Q: What does a mean-field microkinetic model on RPBE//rev-vdW-DF2 (worse than guessing on published processes) give for the Ni2Al3 film grown by thermal ALD from successive Ni(PF3)4, Al(CH3)3 and H2 exposures, in that order, on Al-terminated Ni2Al3(10-11) (doses: 10 Pa for 2 s then 100 Pa for 10 s then 100 Pa for 10 s, with 5 s purges) (remark: this model missed its lab check; saturation is unsure, as dense layers rebuild the surface; the cycles deposit an excess of the co-reactant's metal, with solid C favoured; the co-reactant alone keeps depositing its own metal)?
A: The net Al gain per ALD cycle at a substrate temperature of 400 °C is 27 atoms/nm² and the net Ni gain per ALD cycle at a substrate temperature of 400 °C is 0.00 atoms/nm².

Task: estimate the result of a mean-field microkinetic model on rev-vdW-DF2 (worse than guessing on published processes) for thermal ALD of CuAl2 on Al/Cu-terminated θ-CuAl2(101) from [Cu(iPr-amd)]2, then AlH3(N(CH3)3) (doses: 10 Pa for 2 s then 100 Pa for 10 s, with 5 s purges, iPr-amd: N,N'-diisopropylacetamidinate) (remark: this model missed its lab check; growth from the precursor alone may be false; the precursor already loosens a ligand as it lands; the model has no sink for the precursor's carbon, so any that stays limits growth; saturation is unsure, as dense layers rebuild the surface; the cycles deposit an excess of the co-reactant's metal, off the film's composition, with solid AlN favoured; the amount may depend on the film's assumed reach; the co-reactant alone keeps depositing its own metal).
Answer: net Al gain per ALD cycle at a substrate temperature of 100 °C 10000 atoms/nm² and net Cu gain per ALD cycle at a substrate temperature of 100 °C 5.7 atoms/nm²

Q: What does a mean-field microkinetic model on rev-vdW-DF2 (worse than guessing on published processes) give for thermal ALD of NiAl on Al-terminated NiAl(100) from Ni(CH2CHCH2)2, then Al(CH3)2Cl, then H2 (doses: 10 Pa for 2 s then 100 Pa for 10 s then 100 Pa for 10 s, with 5 s purges) (remark: this model missed its lab check; growth from the precursor alone may be false; the model has no sink for the precursor's carbon, so any that stays limits growth; no growth of NiAl, with solid C favoured; that may be false, as this functional puts deposition too far uphill)?
A: The net Al gain per ALD cycle at a substrate temperature of 100 °C is 0.00 atoms/nm² and the net Ni gain per ALD cycle at a substrate temperature of 100 °C is 0.00 atoms/nm².